Computed values

orthorhombic Sn₃GeO₈ (space group Immm), point defect Vac_Sn⁰ (site 1 of 2), 24-atom supercell by DFT-PBEsol => net μ_spin per cell 4 Bohr magnetons, maximum atom-resolved spin moment 0.534 Bohr magnetons
Ge₂SSe, isolated sheet by HSE06@PBE => computed maximum bandgap in the neighbourhood of the Fermi energy 1.443 eV, computed E_LUMO − E_HOMO 1.443 eV
monoclinic SnGeO₄ (space group P2/c) by rigid-ion Morse (force field) => atomic volume 10.5 Å³/atom
orthorhombic K₂Na₂AsCl (space group Pmn2₁) by DFT-PBEsol => shear modulus (VRH average) 6.62 GPa, E_VRH 17.05 GPa, largest normal-mode wavenumber at the simulation cell's Brillouin-zone center 195.0 cm⁻¹, isotropic Poisson ratio (VRH) 0.288, v_L (polycrystal) 3.178 km/s, polycrystalline transverse sound velocity 1.734 km/s
monoclinic AlInGa₄Sb₆ (space group Cm) by DFT-PBE => atomic volume 31.1 Å³/atom
orthorhombic ZnSnPAs (space group Pmm2), point defect Si_As, 12.5% Si substitution by RPBE => computed E_LUMO − E_HOMO 0.000 eV
tetragonal Mg₂CdZnO₄ (space group P4/mmm) by MACE-MPA-0 (machine-learned potential) => atomic volume 11.0 Å³/atom
rhombohedral Sb₂Se₂Te (space group R3m), isolated sheet, 2 monolayers by DFT (LDA) (remark: doubtful) => conduction band minimum below the vacuum level 5.45 eV
alpha-Si₃N₄ (space group P31c), point defect S_N (site 4 of 4), 1 out of 16 by DFT-PBEsol => lattice constant a 7.851 Å, lattice parameter c 5.673 Å, average bond length at the dopant site (3 nearest neighbors) 2.174 Å, ΔV_atom/V_atom 2.679 %
chalcopyrite BeSiN₂(110), 7.2 Å thick film by rSCAN => conduction band minimum below the vacuum level 3.58 eV
orthorhombic Al₄PSb₃ (space group Pmm2) by DFT-r2SCAN => atomic volume 27.0 Å³/atom
hexagonal BaGeO₃ (space group P6₃/mmc) by DFT-PBEsol => formation energy per atom -2.27 eV per atom
thortveitite-type Cd2As2O7 (space group C2/m), (110) surface, 16.4 Å film by DFT-PBE => conduction band minimum below the vacuum level 5.26 eV
ZrTeSe, isolated sheet by DFT-PBEsol => average nearest-neighbor distance 2.744 Å, z_max − z_min of the atomic positions 3.747 Å, lattice constant a 3.775 Å, b-axis lattice constant 6.614 Å, mean nearest-neighbour (NN) distance of selenium for a coordination number of 3 2.676 Å, mean nearest-neighbour (NN) distance of tellurium for a coordination number of 3 2.884 Å
β-GaN(110), 9.5 Å thick film by PET-OMAD-S+D3(BJ) (machine-learned potential) => E_surf 2.31 J/m2
InB2P3 (space group Imm2) by PET-OMAD-S (machine-learned potential) => formation energy per atom -0.14 eV per atom
trigonal GaAlNP (space group P3m1) by DFT-PBEsol => atomic volume 15.2 Å³/atom
CdHgZn2S4 (space group P3m1), under +2.4% of biaxial strain in the (0001) plane by DFT-PBEsol => lattice constant a 4.039 Å, lattice parameter c 12.88 Å
rhombohedral ZnSnBi₂(11-20) (space group R3m), 4.6 Å thick film by DFT-PBEsol => average nearest-neighbor distance 2.746 Å, distance between the top and bottom atomic planes of the slab 3.210 Å, minimum interatomic distance 2.679 Å
orthorhombic TiVSi₄(010) (space group Amm2), 5.1 Å thick film by DFT (LDA) => average nearest-neighbor distance 2.443 Å, distance between the top and bottom atomic planes of the slab 3.761 Å, minimum interatomic distance 2.368 Å
C15 ZrFe₂, point defect Vac_Fe⁰, 24-atom supercell by DFT-PBE (remark: doubtful) => net μ_spin per cell 19.47 Bohr magnetons
rhombohedral PbBr₂ (space group R-3m), isolated sheet, 5 monolayers by rVV10 => conduction band minimum below the vacuum level 4.57 eV
rhombohedral Si₃Ge₇ (space group R3m), point defect Siᵢ⁰, 40-atom supercell by vdW-DF2 (remark: doubtful) => net μ_spin per cell 0.215 Bohr magnetons, maximum atom-resolved spin moment 0.066 Bohr magnetons
SnSi2Ge3 (space group P3m1), neutral Sn-on-Ge antisite (site 2 of 6), 48-atom cell, from the pure elements by DFT-PBEsol => formation enthalpy 0.20 eV